First-principles data

We ran DFT-PBEsol on the (10-10) facet of GaScMg (P63/mmc) (film 8.2 angstroms in thickness) and found that its work function φ is 3.82 eV.